According to PBEsol ΔSCF on r²SCAN geometries, the (Be<sub>C</sub> + Sn<sub>C</sub>) complex in cubic diamond (carbon) (charge 0, atom: Be with 6 C at 1.66 to 1.89 Å and 1 Sn at 2.06 Å, part of the defect) (remark: such values missed their lab check, which had only other elements; one k-point can split like atoms by about 0.3 eV) has a core-level Be 1s binding-energy shift (relative to Be on C's site at charge -2) of 6.83 eV.